Computed values

Task: estimate the HSE06 result for C on Al's site next to Y on Al's site in α-Al2O3 (space group R-3c) (in its lowest form at each charge) (remark: not checked against measurements).
Answer: acceptor ionization energy (0/-) 4.89 eV, linear pressure coefficient of ε(0/-1) − E_VBM 10 meV/GPa and pressure coefficient of the (0/-1) transition level relative to the conduction band, as depth below the CBM 41 meV/GPa

Task: estimate the r2SCAN result for Sb at the N position in aluminium nitride (AlN) (net spin moment: 1 μB for charge +1, 0 μB for charge 0) (remark: this method missed its lab check).
Answer: (+/0) level relative to the valence band maximum 1.51 eV and donor ionization energy (+/0) 3.39 eV

Task: estimate the HSE06 result for Rh at the Zr position in hafnium zirconate (HfZrO₄) (space group #65) (remark: less sure for a partly filled d or f shell; a charge may not be stable; the host's gap may be too narrow).
Answer: (2+/+) level relative to the valence band maximum 0.29 eV and (2+/+) level's depth below the conduction band minimum 5.07 eV